{"formula": "NH2/H-terminated Si(100)-(2×1) (one of each per dimer, all NH2 on the same side of the dimer row)", "case": "reaction N-H* + Si2Cl6 → N-Si(SiCl3)Cl2* + HCl (first ligand exchange; SiCl3 = trichlorosilyl), computational cell spanning 1.18 nm^2", "xc": "rev-vdW-DF2//r²SCAN+rVV10", "remark": "not checked against measurements", "adsorption energy before reaction (negative if bound) [eV]": -0.72, "reaction energy (from the separated reactants to the separated products) [eV]": -0.26, "reaction energy (from the separated reactants to the adsorbed products, before desorption) [eV]": -1.09, "desorption energy of the gaseous product [eV]": 0.83}
{"formula": "α-cristobalite SiO2 cut along the (101) plane and hydroxylated to 4.9 Q³ Si–OH groups per nm²", "case": "etch step (*O)2SiF2 + NH3(g) → (*O)SiF2(NH2) + *OH (NH3 breaking the Si-O back bond; once the site has reacted with 1 HF), lateral cell size: 1.63 nm²", "xc": "HSE06-D3(BJ)//r²SCAN+rVV10 with a ωB97M-V cluster correction", "remark": "not checked against measurements", "adsorption energy before reaction (negative if bound) [eV]": -0.68, "reaction energy (from the separated reactants to the product) [eV]": 0.27}